According to r2SCAN with spin–orbit coupling, mobile holes (h⁺) in Ba2InGaS5 (Cmc2_1) has a peak thermoelectric power factor per relaxation time at 300 K of 4.7 ×10¹⁰ W/(m K² s), a peak thermoelectric power factor per relaxation time at 600 K of 10 ×10¹⁰ W/(m K² s) and a peak thermoelectric power factor per relaxation time at 900 K of 16 ×10¹⁰ W/(m K² s).